Simulation summary

[PBEsol ΔSCF on HSE06 geometries] nitrided SiO2 on Si0.75Ge0.25(110) strained to Si, Ge atom (bonded to 4 Si at 2.35 to 2.39 Å; 2.7 Å into the Si0.75Ge0.25 from the interface) in a stack (remark: atoms' shifts narrowly missed their lab check; one small model of the interface): germanium 2p binding energy minus its average over the interior of the Si0.75Ge0.25 = -0.06 eV, initial-state contribution to the Ge 2p core-level shift relative to the mean line inside the Si0.75Ge0.25 = -0.09 eV, screening contribution to the Ge 2p binding energy shift relative to the average in the Si0.75Ge0.25 interior = 0.03 eV
[r2SCAN+rVV10] a-SiO2 (4.1 OH/nm²), reaction O-[C5H13O2Si]* + HfCp(NMe2)3 → O-Hf(C5H5)(NMe2)2* + [C5H13O2Si]NMe2 (HfCp(NMe2)3 = (cyclopentadienyl)tris(dimethylamido)hafnium) at a full inhibitor layer of trimethoxy(propyl)silane (bound by Si(nPr)(OMe)3 + H* → SiC5H13O2* + CH4O; 2.8 per nm²), less one molecule per cell,, 1.45 nm² cell (remark: an unconfirmed saddle; one patch of a glass that a learned potential made; the slab has a lower form): Bader net atomic charge of the reacting O at the saddle point = -1.58 e, Bader net atomic charge of the reacting Si at the saddle point = 3.18 e, Bader net atomic charge of the reacting Hf at the saddle point = 2.42 e, Bader net atomic charge of the reacting N at the saddle point = -1.52 e
[RPBE//rev-vdW-DF2] rhodium aluminide (No. 221), (100) face, outer planes as cut: Al/Rh/Al/Rh at depths of 0.0/1.5/3.0/4.5 Å (remark: not checked against measurements): surface energy (at mid-range chemical potentials) = 2.54 J/m²
[RPBE] Al3Sc (Pm-3m), Co on Al's site (remark: not checked against measurements; it's magnetic in only some functionals): relative formation energy of Co (most stable site = 0) under extreme Al-rich conditions, at which a native defect forms at no energy cost = 0.44 eV, relative formation energy of Co (most stable site = 0) under extreme Sc-rich conditions, at which a native defect forms at no energy cost = 0.00 eV, relative formation energy of Co (most stable site = 0) at chemical potentials midway between the two limits = 0.00 eV